First-principles data

LaCrOSe (P4/nmm) was studied in DFT-HSE06, where its calculated Eg (direct) equals 1.60 eV.
monoclinic Cr5 O8 (C2/m) (transition: Curie) was studied in PBE force theorem, mean field, where its mean-field Curie temperature from the magnetic force theorem equals 623 K.
CsCl-type YCu was studied in DFT-r2SCAN, where its volume per atom equals 21 Å³/atom.
rhombohedral Cl1 Lu1 O1 (R3̄m) (orbitals: Cl Lu O) was studied in r2SCAN+D4, where its share of Lu f at the bottom of a free layer's empty states equals 0.0 %, its O s-orbital character of the CBM in the freestanding monolayer equals 0.0 % and its O p-orbital character of the CBM in the freestanding monolayer equals 11 %.
Within r2SCAN+U+rVV10, orthorhombic Cl2 Mn1 (Pnma) is found to have a max. atomic moment of 4.49 μ_B, a saturation magnetic polarisation Js of 0.00 T and an energy of the lowest non-ferromagnetic order relative to the ferromagnetic state of -18 meV per magnetic atom.
Within PBEsol+DMFT at 600 K with a fixed double counting, paramagnetic, hexagonal B1 Fe2 S1 (P6₃/mmc) (double counting: fixed, kelvin: 600) is found to have a band gap of the paramagnetic state from DMFT of 0.0 eV, a DMFT quasiparticle mass enhancement m*/mb of 2.8, a linear specific-heat coefficient γ (DMFT, per f.u.) of 100.7 mJ/(mol K²), a largest long-lived local moment along one axis in paramagnetic DMFT of 1.3 μ_B and a largest DMFT instantaneous on-site magnetic moment (z component) of 2.08 μ_B.
Within DFT-r2SCAN, orthorhombic As1 La2 O2 (Fddd) is found to have a mass density of 5.68 g/cm^3 and a crystal binding energy relative to isolated atoms of 6.22 eV atom⁻¹.
rhombohedral As1 Fe1 Mn2 O6 (R3) was studied in r2SCAN+U, where its max. atomic moment equals 4.15 μ_B, its saturation magnetic polarisation Js equals 0.55 T and its energy of the lowest non-ferromagnetic order relative to the ferromagnetic state equals -96 meV per magnetic atom.